Simulation summary

wurtzite-type Al0.75Sc0.25N containing Zr at 6.25% of cation sites and charge-balancing cation vacancies at 2.08% of cation sites, (0001) film at +1% biaxial strain, one quasi-random Al32Sc12Zr3N48 cell
functional: r2SCAN
remark: not checked against measurements
open-circuit longitudinal sound velocity along the c axis: 8.64 km s⁻¹

wurtzite GaN with Mg on 8.33% of the cation sites and Zr on 8.33% of the cation sites, (0001) film at +2% biaxial strain, one quasi-random Ga40Mg4Zr4N48 cell
functional: PBEsol
remark: not checked against measurements
open-circuit longitudinal sound velocity along the c axis: 7.17 km s⁻¹

Er-doped wurtzite AlN with Er on 41.7% of cation sites, stress-free, one quasi-random Al28Er20N48 cell
functional: r2SCAN
open-circuit longitudinal sound velocity along the c axis: 6.16 km s⁻¹

wurtzite GaN with Sr on 8.33% of the cation sites and Ge on 8.33% of the cation sites, stress-free, one quasi-random Ga40Sr4Ge4N48 cell
functional: PBEsol
remark: not checked against measurements
open-circuit longitudinal sound velocity along the c axis: 7.23 km s⁻¹

Zn-Zr co-doped wurtzite Al0.75Sc0.25N with 4.17% Zn and 4.17% Zr on the cation sites, stress-free, one quasi-random Al32Sc12Zr2Zn2N48 cell
functional: r2SCAN
open-circuit longitudinal sound velocity along the c axis: 8.81 km s⁻¹

AlN (wurtzite), Y content 8.33% of all cation sites, Y in alternate (0001) layers only, stress-free, Al44Y4N48 cell
functional: r2SCAN+rVV10
open-circuit longitudinal sound velocity along the c axis: 10.27 km s⁻¹

wurtzite AlN with Mg on 8.33% of the cation sites and Zr on 8.33% of the cation sites, (0001) film at -1% biaxial strain, one quasi-random Al40Mg4Zr4N48 cell
functional: LDA
remark: not checked against measurements
open-circuit longitudinal sound velocity along the c axis: 9.86 km s⁻¹

Na-In co-doped wurtzite ZnO with 8.33% Na and 8.33% In on the cation sites, stress-free, one quasi-random Zn40Na4In4O48 cell
functional: LDA
remark: not checked against measurements; the gap is narrow, which makes responses unsure
open-circuit longitudinal sound velocity along the c axis: 6.02 km s⁻¹

Y-doped wurtzite GaN with Y on 41.7% of cation sites, stress-free, one quasi-random Ga28Y20N48 cell
functional: r2SCAN+rVV10
remark: not checked against measurements
open-circuit longitudinal sound velocity along the c axis: 6.26 km s⁻¹

La-doped wurtzite Al0.75Sc0.25N with La on 16.7% of cation sites, (0001) film at +1% biaxial strain, one quasi-random Al28Sc12La8N48 cell
functional: r2SCAN
remark: not checked against measurements
open-circuit longitudinal sound velocity along the c axis: 7.52 km s⁻¹

Gd-doped wurtzite Al0.83Sc0.17N with Gd on 2.08% of cation sites, stress-free, one quasi-random Al39Sc8GdN48 cell
functional: PBEsol
open-circuit longitudinal sound velocity along the c axis: 9.21 km s⁻¹

w-AlN, (0001) film at +3% biaxial strain
functional: r2SCAN+rVV10
remark: not checked against measurements
open-circuit longitudinal sound velocity along the c axis: 10.47 km s⁻¹

Mg-Zr co-doped wurtzite AlN with 12.5% Mg and 12.5% Zr on the cation sites, stress-free, one quasi-random Al36Mg6Zr6N48 cell
functional: PBEsol
open-circuit longitudinal sound velocity along the c axis: 8.79 km s⁻¹

Li-Y co-doped wurtzite ZnO with 4.17% Li and 4.17% Y on the cation sites, stress-free, one quasi-random Zn44Li2Y2O48 cell
functional: LDA
remark: not checked against measurements
open-circuit longitudinal sound velocity along the c axis: 6.27 km s⁻¹

wurtzite Al0.67Sc0.33N with Zn on 8.33% of the cation sites and Ti on 8.33% of the cation sites, stress-free, one quasi-random Al24Sc16Ti4Zn4N48 cell
functional: HSE06
open-circuit longitudinal sound velocity along the c axis: 7.98 km s⁻¹

Sr-Ti co-doped wurtzite GaN with 4.17% Sr and 4.17% Ti on the cation sites, stress-free, one quasi-random Ga44Sr2Ti2N48 cell
functional: r2SCAN+rVV10
remark: not checked against measurements
open-circuit longitudinal sound velocity along the c axis: 7.74 km s⁻¹

wurtzite AlN with Mg on 25% of the cation sites and Hf on 25% of the cation sites, stress-free, one quasi-random Al24Mg12Hf12N48 cell
functional: r2SCAN
open-circuit longitudinal sound velocity along the c axis: 6.62 km s⁻¹

Mg-Hf co-doped wurtzite GaN with 12.5% Mg and 12.5% Hf on the cation sites, stress-free, one quasi-random Ga36Mg6Hf6N48 cell
functional: r2SCAN+rVV10
remark: not checked against measurements
open-circuit longitudinal sound velocity along the c axis: 6.82 km s⁻¹

wurtzite Al0.75Sc0.25N with B on 8.33% of the cation sites, (0001) film at +1% biaxial strain, one quasi-random Al32Sc12B4N48 cell
functional: LDA
remark: not checked against measurements
open-circuit longitudinal sound velocity along the c axis: 8.90 km s⁻¹

Mg-Hf co-doped wurtzite GaN with 8.33% Mg and 8.33% Hf on the cation sites, (0001) film at +2% biaxial strain, one quasi-random Ga40Mg4Hf4N48 cell
functional: LDA
remark: not checked against measurements
open-circuit longitudinal sound velocity along the c axis: 7.03 km s⁻¹

wurtzite AlN with B on 16.7% of the cation sites, (0001) film at -3% biaxial strain, one quasi-random Al40B8N48 cell
functional: r2SCAN
remark: not checked against measurements; linear only in small strains
open-circuit longitudinal sound velocity along the c axis: 11.18 km s⁻¹

Ca-Zr co-doped wurtzite AlN with 8.33% Ca and 8.33% Zr on the cation sites, (0001) film at +1% biaxial strain, one quasi-random Al40Ca4Zr4N48 cell
functional: LDA
remark: not checked against measurements
open-circuit longitudinal sound velocity along the c axis: 9.12 km s⁻¹

wurtzite Al0.75Sc0.25N with Ga on 16.7% of the cation sites, (0001) film at -3% biaxial strain, one quasi-random Al28Sc12Ga8N48 cell
functional: LDA
remark: not checked against measurements
open-circuit longitudinal sound velocity along the c axis: 9.26 km s⁻¹

Sc-doped wurtzite AlN with Sc on 16.7% of cation sites, (0001) film at -3% biaxial strain, one quasi-random Al40Sc8N48 cell
functional: r2SCAN
remark: not checked against measurements
open-circuit longitudinal sound velocity along the c axis: 10.59 km s⁻¹